First-principles data

Q: What does PBEsol on HSE06 geometries give for the N-Zr pair ($\mathrm{N_{O}}$–$\mathrm{Zr_{La}}$) in hexagonal La$_{2}$O$_{3}$ (charge +3, spin 1/2, on the O site with 4 La at a mean 2.39 Å, about C1 symmetry, nucleus: La with 7 O at 2.31 to 2.94 Å and 1 N at 2.70 Å, 2.7 Å from the atom with the most spin) (remark: the isotropic part lacks core polarization)?
A: The isotropic ¹³⁹La hyperfine coupling a is 27.1 MHz and the axial ¹³⁹La hyperfine coupling b (A∥ = a + 2b) is 14.3 MHz.